Calculated properties

[hybrid DFT (HSE06)] LuScTa2O8 [P2]: calculated band gap = 5.70 eV
[DFT (PBEsol)] CaF2-type NiSi2 (remark: without LO-TO splitting): highest-frequency Γ mode without LO–TO splitting = 330 cm-1
[PET-MAD-S 1.6 (machine-learned potential)] ordered Al0.25Ga0.75Bi [P-43m] (remark: without LO-TO splitting): highest-frequency Γ mode without LO–TO splitting = 277 cm-1
[DFT (PBE)] RuPdNi2Ge4 [Pm], +1.5% biaxial strain in the (100) plane: calculated band gap = 0.00 eV